Computed values

vanadium dioxide(B), (001)-oriented surface, 12.3 Å slab
functional: r2SCAN+D3(BJ)-ATM
electronic DOS in a window of about ±0.2 eV centered on the Fermi energy: 0.333 states/eV per atom
degree of spin polarisation around E_F: 100 %
maximum spin magnetic moment on a single atom: 1.044 μB

tetragonal K2MgH2F2 (001) surface [I4/mmm], 19.9 Å slab
functional: HSE06@PBE
EA: 0.69 eV

CsCl-type cerium monotelluride
functional: DFT-LDA
a-axis length: 3.756 Å
ρ: 8.390 g/cm^3
average nearest-neighbor distance: 3.253 Å
shortest interatomic contact: 3.253 Å

La6In2CO [P4/mmm], Se substituting for O, 1 in 4
functional: r2SCAN meta-GGA
electronic DOS in a window of about ±0.4 eV centered on the Fermi energy: 0.558 states/eV per atom

tetragonal PbS2 (lead(IV) sulfide) [I4/mcm]
functional: DFT (PBE)
computed band gap E_g: 0.00 eV

CuAu-ordered Al0.5Ga0.5N
functional: DFT (PBE)
a-axis length: 3.168 Å
unit-cell edge length c: 4.462 Å

trigonal In5AlAs6 [P3m1], Pb dopant on an In site (site 1 of 5), 1 out of 15
functional: rev-vdW-DF2
computed highest occupied to lowest unoccupied eigenvalue gap: 0.000 eV

monoclinic CuAl6 (100) surface [C2/m], 4.4 Å slab
functional: DFT (PBE)
average nearest-neighbor distance: 2.597 Å
vertical distance between the film's topmost and bottommost nuclei: 3.060 Å
shortest interatomic contact: 2.576 Å